First-principles data

Formula & Case & Functional & Remark & Reaction energy (final less initial state) [eV] \\
\hline
O-vacancy defect near the interface of an amorphous SiO$_{2}$ film on amorphous InGaZnO$_{4}$ & 5.5 Å into the amorphous SiO2 from interface 1, total charge +1, reaction: among the atoms of Si-H-Si, a step that breaks O-Si and Si-H and forms In-O, O-H and Si-Si & HISS & one path at one site in one model; not checked against measurements & 1.79 \\